Calculations on Zn2Pt3O8 (space group C2/m) (temperature: 300, mass of: Pt, mass: 118.7) with Boltzmann equation in r2SCAN, with Pt's mass set to 118.7 yield an average lattice thermal conductivity at room temperature (BTE, r2SCAN) with the atomic mass of one element changed of 28.34 W/mK, a phonon thermal conductivity κph in the highest-κ direction at room temperature, from the Boltzmann equation with r2SCAN and a modified mass for one element of 39.22 W/mK, a minimum over directions of the lattice thermal conductivity κl at room temperature from r2SCAN Boltzmann transport with mass substitution on one element of 9.14 W/mK, a κ_lat anisotropy ratio (max/min) at room temperature from the r2SCAN phonon BTE with mass substitution on a single element of 4.29, a direction-averaged κL at room temperature without isotope scattering (r2SCAN phonon BTE, modified atomic mass for one element) of 28.92 W/mK and a mean relative phonon linewidth at room temperature (BTE, r2SCAN, one element's mass changed) of 0.83 %. With Boltzmann equation in r2SCAN, with Ba's mass set to 87.6, we obtain for Ba2AlNbO6 (space group Fm-3m) (temperature: 300, grain: 20, mass of: Ba, mass: 87.6) an average lattice thermal conductivity at room temperature (BTE, r2SCAN) with the atomic mass of one element changed of 8.66 W/mK, a phonon thermal conductivity κph in the highest-κ direction at room temperature, from the Boltzmann equation with r2SCAN and a modified mass for one element of 8.66 W/mK, a minimum over directions of the lattice thermal conductivity κl at room temperature from r2SCAN Boltzmann transport with mass substitution on one element of 8.66 W/mK, a κ_lat anisotropy ratio (max/min) at room temperature from the r2SCAN phonon BTE with mass substitution on a single element of 1.00, a direction-averaged κL at room temperature without isotope scattering (r2SCAN phonon BTE, modified atomic mass for one element) of 8.69 W/mK and a mean relative phonon linewidth at room temperature (BTE, r2SCAN, one element's mass changed) of 2.05 %. With Boltzmann equation in r2SCAN, with Be's mass set to 40.1, we obtain for Be2Si5N8 (space group Pmn21, No. 31) (temperature: 300, mass of: Be, mass: 40.1) an average lattice thermal conductivity at room temperature (BTE, r2SCAN) with the atomic mass of one element changed of 72.10 W/mK, a phonon thermal conductivity κph in the highest-κ direction at room temperature, from the Boltzmann equation with r2SCAN and a modified mass for one element of 87.06 W/mK, a minimum over directions of the lattice thermal conductivity κl at room temperature from r2SCAN Boltzmann transport with mass substitution on one element of 51.37 W/mK, a κ_lat anisotropy ratio (max/min) at room temperature from the r2SCAN phonon BTE with mass substitution on a single element of 1.69, a direction-averaged κL at room temperature without isotope scattering (r2SCAN phonon BTE, modified atomic mass for one element) of 72.87 W/mK and a mean relative phonon linewidth at room temperature (BTE, r2SCAN, one element's mass changed) of 0.45 %. With Boltzmann equation in r2SCAN, with Zn's mass set to 24.3, we obtain for MgZnS2 (space group I-42d, No. 122) (temperature: 300, mass of: Zn, mass: 24.3) an average lattice thermal conductivity at room temperature (BTE, r2SCAN) with the atomic mass of one element changed of 31.27 W/mK, a phonon thermal conductivity κph in the highest-κ direction at room temperature, from the Boltzmann equation with r2SCAN and a modified mass for one element of 31.96 W/mK, a minimum over directions of the lattice thermal conductivity κl at room temperature from r2SCAN Boltzmann transport with mass substitution on one element of 30.92 W/mK, a κ_lat anisotropy ratio (max/min) at room temperature from the r2SCAN phonon BTE with mass substitution on a single element of 1.03, a direction-averaged κL at room temperature without isotope scattering (r2SCAN phonon BTE, modified atomic mass for one element) of 32.69 W/mK and a mean relative phonon linewidth at room temperature (BTE, r2SCAN, one element's mass changed) of 0.65 %. With Boltzmann equation in r2SCAN, with Si's mass set to 72.6, we obtain for silver metasilicate (space group P212121, No. 19) (temperature: 300, mass of: Si, mass: 72.6) an average lattice thermal conductivity at room temperature (BTE, r2SCAN) with the atomic mass of one element changed of 1.43 W/mK, a phonon thermal conductivity κph in the highest-κ direction at room temperature, from the Boltzmann equation with r2SCAN and a modified mass for one element of 1.77 W/mK, a minimum over directions of the lattice thermal conductivity κl at room temperature from r2SCAN Boltzmann transport with mass substitution on one element of 1.12 W/mK, a κ_lat anisotropy ratio (max/min) at room temperature from the r2SCAN phonon BTE with mass substitution on a single element of 1.58, a direction-averaged κL at room temperature without isotope scattering (r2SCAN phonon BTE, modified atomic mass for one element) of 1.45 W/mK and a mean relative phonon linewidth at room temperature (BTE, r2SCAN, one element's mass changed) of 4.11 %. Calculations on phe-beryllium phosphorus nitride (temperature: 300, grain: 20, mass of: Be, mass: 31.0) with Boltzmann equation in r2SCAN, with Be's mass set to 31 yield an average lattice thermal conductivity at room temperature (BTE, r2SCAN) with the atomic mass of one element changed of 67.80 W/mK, a phonon thermal conductivity κph in the highest-κ direction at room temperature, from the Boltzmann equation with r2SCAN and a modified mass for one element of 90.61 W/mK, a minimum over directions of the lattice thermal conductivity κl at room temperature from r2SCAN Boltzmann transport with mass substitution on one element of 56.39 W/mK, a κ_lat anisotropy ratio (max/min) at room temperature from the r2SCAN phonon BTE with mass substitution on a single element of 1.61, a direction-averaged κL at room temperature without isotope scattering (r2SCAN phonon BTE, modified atomic mass for one element) of 67.83 W/mK and a mean relative phonon linewidth at room temperature (BTE, r2SCAN, one element's mass changed) of 0.40 %. With Boltzmann equation in r2SCAN, with Li's mass set to 23, we obtain for LiCuAs2 (space group Pna21, No. 33) (temperature: 300, mass of: Li, mass: 23.0) an average lattice thermal conductivity at room temperature (BTE, r2SCAN) with the atomic mass of one element changed of 2.27 W/mK, a phonon thermal conductivity κph in the highest-κ direction at room temperature, from the Boltzmann equation with r2SCAN and a modified mass for one element of 2.37 W/mK, a minimum over directions of the lattice thermal conductivity κl at room temperature from r2SCAN Boltzmann transport with mass substitution on one element of 2.08 W/mK, a κ_lat anisotropy ratio (max/min) at room temperature from the r2SCAN phonon BTE with mass substitution on a single element of 1.14, a direction-averaged κL at room temperature without isotope scattering (r2SCAN phonon BTE, modified atomic mass for one element) of 2.28 W/mK and a mean relative phonon linewidth at room temperature (BTE, r2SCAN, one element's mass changed) of 3.17 %. With Boltzmann equation in r2SCAN, with Hg's mass set to 24.3, we obtain for MgHgSi2As4 (space group I-4, No. 82) (temperature: 300, mass of: Hg, mass: 24.3) an average lattice thermal conductivity at room temperature (BTE, r2SCAN) with the atomic mass of one element changed of 9.45 W/mK, a phonon thermal conductivity κph in the highest-κ direction at room temperature, from the Boltzmann equation with r2SCAN and a modified mass for one element of 10.04 W/mK, a minimum over directions of the lattice thermal conductivity κl at room temperature from r2SCAN Boltzmann transport with mass substitution on one element of 8.27 W/mK, a κ_lat anisotropy ratio (max/min) at room temperature from the r2SCAN phonon BTE with mass substitution on a single element of 1.21, a direction-averaged κL at room temperature without isotope scattering (r2SCAN phonon BTE, modified atomic mass for one element) of 9.51 W/mK and a mean relative phonon linewidth at room temperature (BTE, r2SCAN, one element's mass changed) of 0.98 %. Calculations on Sr4Ga8Ge15 (space group R3, No. 146) (temperature: 300, mass of: Ga, mass: 27.0) with Boltzmann equation in r2SCAN+rVV10, with Ga's mass set to 27 yield an average lattice thermal conductivity at room temperature (BTE, r2SCAN) with the atomic mass of one element changed of 0.40 W/mK, a phonon thermal conductivity κph in the highest-κ direction at room temperature, from the Boltzmann equation with r2SCAN and a modified mass for one element of 0.42 W/mK, a minimum over directions of the lattice thermal conductivity κl at room temperature from r2SCAN Boltzmann transport with mass substitution on one element of 0.39 W/mK, a κ_lat anisotropy ratio (max/min) at room temperature from the r2SCAN phonon BTE with mass substitution on a single element of 1.09, a direction-averaged κL at room temperature without isotope scattering (r2SCAN phonon BTE, modified atomic mass for one element) of 0.40 W/mK and a mean relative phonon linewidth at room temperature (BTE, r2SCAN, one element's mass changed) of 5.00 %. Calculations on MgZr4N6 (space group C2/m, No. 12) (temperature: 300, mass of: Mg, mass: 1.0) with Boltzmann equation in r2SCAN, with Mg's mass set to 1 yield an average lattice thermal conductivity at room temperature (BTE, r2SCAN) with the atomic mass of one element changed of 7.43 W/mK, a phonon thermal conductivity κph in the highest-κ direction at room temperature, from the Boltzmann equation with r2SCAN and a modified mass for one element of 9.41 W/mK, a minimum over directions of the lattice thermal conductivity κl at room temperature from r2SCAN Boltzmann transport with mass substitution on one element of 5.92 W/mK, a κ_lat anisotropy ratio (max/min) at room temperature from the r2SCAN phonon BTE with mass substitution on a single element of 1.59, a direction-averaged κL at room temperature without isotope scattering (r2SCAN phonon BTE, modified atomic mass for one element) of 7.51 W/mK and a mean relative phonon linewidth at room temperature (BTE, r2SCAN, one element's mass changed) of 3.15 %. With Boltzmann equation in r2SCAN, with Ga's mass set to 28, we obtain for ReGaSi (space group P4/nmm, No. 129) (temperature: 300, mass of: Ga, mass: 28.0) an average lattice thermal conductivity at room temperature (BTE, r2SCAN) with the atomic mass of one element changed of 17.47 W/mK, a phonon thermal conductivity κph in the highest-κ direction at room temperature, from the Boltzmann equation with r2SCAN and a modified mass for one element of 20.31 W/mK, a minimum over directions of the lattice thermal conductivity κl at room temperature from r2SCAN Boltzmann transport with mass substitution on one element of 11.79 W/mK, a κ_lat anisotropy ratio (max/min) at room temperature from the r2SCAN phonon BTE with mass substitution on a single element of 1.72, a direction-averaged κL at room temperature without isotope scattering (r2SCAN phonon BTE, modified atomic mass for one element) of 17.70 W/mK and a mean relative phonon linewidth at room temperature (BTE, r2SCAN, one element's mass changed) of 0.74 %. Calculations on K2Cd3Te4 (space group Pnma) (temperature: 300, mass of: K, mass: 204.4) with Boltzmann equation in r2SCAN+rVV10, with K's mass set to 204.4 yield an average lattice thermal conductivity at room temperature (BTE, r2SCAN) with the atomic mass of one element changed of 0.37 W/mK, a phonon thermal conductivity κph in the highest-κ direction at room temperature, from the Boltzmann equation with r2SCAN and a modified mass for one element of 0.41 W/mK, a minimum over directions of the lattice thermal conductivity κl at room temperature from r2SCAN Boltzmann transport with mass substitution on one element of 0.31 W/mK, a κ_lat anisotropy ratio (max/min) at room temperature from the r2SCAN phonon BTE with mass substitution on a single element of 1.32, a direction-averaged κL at room temperature without isotope scattering (r2SCAN phonon BTE, modified atomic mass for one element) of 0.37 W/mK and a mean relative phonon linewidth at room temperature (BTE, r2SCAN, one element's mass changed) of 4.50 %. Calculations on Al4Rh2O9 (space group P-3c1) (temperature: 300, mass of: Rh, mass: 69.7) with Boltzmann equation in r2SCAN, with Rh's mass set to 69.7 yield an average lattice thermal conductivity at room temperature (BTE, r2SCAN) with the atomic mass of one element changed of 28.23 W/mK, a phonon thermal conductivity κph in the highest-κ direction at room temperature, from the Boltzmann equation with r2SCAN and a modified mass for one element of 28.30 W/mK, a minimum over directions of the lattice thermal conductivity κl at room temperature from r2SCAN Boltzmann transport with mass substitution on one element of 28.09 W/mK, a κ_lat anisotropy ratio (max/min) at room temperature from the r2SCAN phonon BTE with mass substitution on a single element of 1.01, a direction-averaged κL at room temperature without isotope scattering (r2SCAN phonon BTE, modified atomic mass for one element) of 28.47 W/mK and a mean relative phonon linewidth at room temperature (BTE, r2SCAN, one element's mass changed) of 0.63 %. With Boltzmann equation in r2SCAN, with Se's mass set to 32.1, we obtain for zinc-blende magnesium selenide (space group F-43m, No. 216) (temperature: 300, mass of: Se, mass: 32.1) an average lattice thermal conductivity at room temperature (BTE, r2SCAN) with the atomic mass of one element changed of 30.96 W/mK, a phonon thermal conductivity κph in the highest-κ direction at room temperature, from the Boltzmann equation with r2SCAN and a modified mass for one element of 30.96 W/mK, a minimum over directions of the lattice thermal conductivity κl at room temperature from r2SCAN Boltzmann transport with mass substitution on one element of 30.96 W/mK, a κ_lat anisotropy ratio (max/min) at room temperature from the r2SCAN phonon BTE with mass substitution on a single element of 1.00, a direction-averaged κL at room temperature without isotope scattering (r2SCAN phonon BTE, modified atomic mass for one element) of 32.96 W/mK and a mean relative phonon linewidth at room temperature (BTE, r2SCAN, one element's mass changed) of 0.78 %. Calculations on K8SnBi4 (space group Fd-3m, No. 227) (temperature: 300, mass of: K, mass: 132.9) with Boltzmann equation in r2SCAN+rVV10, with K's mass set to 132.9 yield an average lattice thermal conductivity at room temperature (BTE, r2SCAN) with the atomic mass of one element changed of 0.47 W/mK, a phonon thermal conductivity κph in the highest-κ direction at room temperature, from the Boltzmann equation with r2SCAN and a modified mass for one element of 0.47 W/mK, a minimum over directions of the lattice thermal conductivity κl at room temperature from r2SCAN Boltzmann transport with mass substitution on one element of 0.47 W/mK, a κ_lat anisotropy ratio (max/min) at room temperature from the r2SCAN phonon BTE with mass substitution on a single element of 1.00, a direction-averaged κL at room temperature without isotope scattering (r2SCAN phonon BTE, modified atomic mass for one element) of 0.47 W/mK and a mean relative phonon linewidth at room temperature (BTE, r2SCAN, one element's mass changed) of 2.69 %. With Boltzmann equation in r2SCAN, with K's mass set to 133, we obtain for KZn2ScO4 (space group R-3m, No. 166) (temperature: 300, mass of: K, mass: 133.0) an average lattice thermal conductivity at room temperature (BTE, r2SCAN) with the atomic mass of one element changed of 10.68 W/mK, a phonon thermal conductivity κph in the highest-κ direction at room temperature, from the Boltzmann equation with r2SCAN and a modified mass for one element of 13.04 W/mK, a minimum over directions of the lattice thermal conductivity κl at room temperature from r2SCAN Boltzmann transport with mass substitution on one element of 5.95 W/mK, a κ_lat anisotropy ratio (max/min) at room temperature from the r2SCAN phonon BTE with mass substitution on a single element of 2.19, a direction-averaged κL at room temperature without isotope scattering (r2SCAN phonon BTE, modified atomic mass for one element) of 10.92 W/mK and a mean relative phonon linewidth at room temperature (BTE, r2SCAN, one element's mass changed) of 1.85 %. With Boltzmann equation in r2SCAN, with Si's mass set to 72.6, we obtain for MgAlSiP3 (space group C222, No. 21) (temperature: 300, mass of: Si, mass: 72.6) an average lattice thermal conductivity at room temperature (BTE, r2SCAN) with the atomic mass of one element changed of 27.48 W/mK, a phonon thermal conductivity κph in the highest-κ direction at room temperature, from the Boltzmann equation with r2SCAN and a modified mass for one element of 31.69 W/mK, a minimum over directions of the lattice thermal conductivity κl at room temperature from r2SCAN Boltzmann transport with mass substitution on one element of 24.73 W/mK, a κ_lat anisotropy ratio (max/min) at room temperature from the r2SCAN phonon BTE with mass substitution on a single element of 1.28, a direction-averaged κL at room temperature without isotope scattering (r2SCAN phonon BTE, modified atomic mass for one element) of 28.14 W/mK and a mean relative phonon linewidth at room temperature (BTE, r2SCAN, one element's mass changed) of 0.49 %. Calculations on SrThAsP (space group R3m, No. 160) (temperature: 300, grain: 50, mass of: P, mass: 74.9) with Boltzmann equation in r2SCAN+rVV10, with P's mass set to 74.9 yield an average lattice thermal conductivity at room temperature (BTE, r2SCAN) with the atomic mass of one element changed of 8.61 W/mK, a phonon thermal conductivity κph in the highest-κ direction at room temperature, from the Boltzmann equation with r2SCAN and a modified mass for one element of 9.91 W/mK, a minimum over directions of the lattice thermal conductivity κl at room temperature from r2SCAN Boltzmann transport with mass substitution on one element of 6.00 W/mK, a κ_lat anisotropy ratio (max/min) at room temperature from the r2SCAN phonon BTE with mass substitution on a single element of 1.65, a direction-averaged κL at room temperature without isotope scattering (r2SCAN phonon BTE, modified atomic mass for one element) of 8.66 W/mK and a mean relative phonon linewidth at room temperature (BTE, r2SCAN, one element's mass changed) of 0.52 %. With Boltzmann equation in r2SCAN, with O's mass set to 32, we obtain for CoRh3O6 (space group R3, No. 146) (temperature: 300, mass of: O, mass: 32.0) an average lattice thermal conductivity at room temperature (BTE, r2SCAN) with the atomic mass of one element changed of 37.85 W/mK, a phonon thermal conductivity κph in the highest-κ direction at room temperature, from the Boltzmann equation with r2SCAN and a modified mass for one element of 39.65 W/mK, a minimum over directions of the lattice thermal conductivity κl at room temperature from r2SCAN Boltzmann transport with mass substitution on one element of 36.95 W/mK, a κ_lat anisotropy ratio (max/min) at room temperature from the r2SCAN phonon BTE with mass substitution on a single element of 1.07, a direction-averaged κL at room temperature without isotope scattering (r2SCAN phonon BTE, modified atomic mass for one element) of 37.92 W/mK and a mean relative phonon linewidth at room temperature (BTE, r2SCAN, one element's mass changed) of 0.30 %. Calculations on ScIn17N18 (space group R3m) (temperature: 300, grain: 20, mass of: Sc, mass: 89.0) with Boltzmann equation in r2SCAN+rVV10, with Sc's mass set to 89 yield an average lattice thermal conductivity at room temperature (BTE, r2SCAN) with the atomic mass of one element changed of 71.81 W/mK, a phonon thermal conductivity κph in the highest-κ direction at room temperature, from the Boltzmann equation with r2SCAN and a modified mass for one element of 80.88 W/mK, a minimum over directions of the lattice thermal conductivity κl at room temperature from r2SCAN Boltzmann transport with mass substitution on one element of 67.28 W/mK, a κ_lat anisotropy ratio (max/min) at room temperature from the r2SCAN phonon BTE with mass substitution on a single element of 1.20, a direction-averaged κL at room temperature without isotope scattering (r2SCAN phonon BTE, modified atomic mass for one element) of 72.33 W/mK and a mean relative phonon linewidth at room temperature (BTE, r2SCAN, one element's mass changed) of 0.22 %. Calculations on SrLu3AlSiO9 (space group P21/c) (temperature: 300, mass of: Sr, mass: 40.0) with Boltzmann equation in r2SCAN, with Sr's mass set to 40 yield an average lattice thermal conductivity at room temperature (BTE, r2SCAN) with the atomic mass of one element changed of 1.74 W/mK, a phonon thermal conductivity κph in the highest-κ direction at room temperature, from the Boltzmann equation with r2SCAN and a modified mass for one element of 1.88 W/mK, a minimum over directions of the lattice thermal conductivity κl at room temperature from r2SCAN Boltzmann transport with mass substitution on one element of 1.47 W/mK, a κ_lat anisotropy ratio (max/min) at room temperature from the r2SCAN phonon BTE with mass substitution on a single element of 1.28, a direction-averaged κL at room temperature without isotope scattering (r2SCAN phonon BTE, modified atomic mass for one element) of 1.74 W/mK and a mean relative phonon linewidth at room temperature (BTE, r2SCAN, one element's mass changed) of 2.80 %. With Boltzmann equation in r2SCAN, with Hg's mass set to 112.4, we obtain for HgAs2 (space group Pna21, No. 33) (temperature: 300, mass of: Hg, mass: 112.4) an average lattice thermal conductivity at room temperature (BTE, r2SCAN) with the atomic mass of one element changed of 1.00 W/mK, a phonon thermal conductivity κph in the highest-κ direction at room temperature, from the Boltzmann equation with r2SCAN and a modified mass for one element of 1.11 W/mK, a minimum over directions of the lattice thermal conductivity κl at room temperature from r2SCAN Boltzmann transport with mass substitution on one element of 0.76 W/mK, a κ_lat anisotropy ratio (max/min) at room temperature from the r2SCAN phonon BTE with mass substitution on a single element of 1.46, a direction-averaged κL at room temperature without isotope scattering (r2SCAN phonon BTE, modified atomic mass for one element) of 1.00 W/mK and a mean relative phonon linewidth at room temperature (BTE, r2SCAN, one element's mass changed) of 3.80 %. Calculations on CsLuMg6S8 (space group R-3m, No. 166) (temperature: 300, mass of: Cs, mass: 39.1) with Boltzmann equation in r2SCAN, with Cs's mass set to 39.1 yield an average lattice thermal conductivity at room temperature (BTE, r2SCAN) with the atomic mass of one element changed of 8.94 W/mK, a phonon thermal conductivity κph in the highest-κ direction at room temperature, from the Boltzmann equation with r2SCAN and a modified mass for one element of 12.29 W/mK, a minimum over directions of the lattice thermal conductivity κl at room temperature from r2SCAN Boltzmann transport with mass substitution on one element of 2.24 W/mK, a κ_lat anisotropy ratio (max/min) at room temperature from the r2SCAN phonon BTE with mass substitution on a single element of 5.50, a direction-averaged κL at room temperature without isotope scattering (r2SCAN phonon BTE, modified atomic mass for one element) of 9.23 W/mK and a mean relative phonon linewidth at room temperature (BTE, r2SCAN, one element's mass changed) of 0.95 %. Calculations on MgSc2O4 (space group Fd-3m, No. 227) (temperature: 300, mass of: Mg, mass: 65.4) with Boltzmann equation in r2SCAN, with Mg's mass set to 65.4 yield an average lattice thermal conductivity at room temperature (BTE, r2SCAN) with the atomic mass of one element changed of 22.00 W/mK, a phonon thermal conductivity κph in the highest-κ direction at room temperature, from the Boltzmann equation with r2SCAN and a modified mass for one element of 22.00 W/mK, a minimum over directions of the lattice thermal conductivity κl at room temperature from r2SCAN Boltzmann transport with mass substitution on one element of 22.00 W/mK, a κ_lat anisotropy ratio (max/min) at room temperature from the r2SCAN phonon BTE with mass substitution on a single element of 1.00, a direction-averaged κL at room temperature without isotope scattering (r2SCAN phonon BTE, modified atomic mass for one element) of 22.44 W/mK and a mean relative phonon linewidth at room temperature (BTE, r2SCAN, one element's mass changed) of 1.32 %.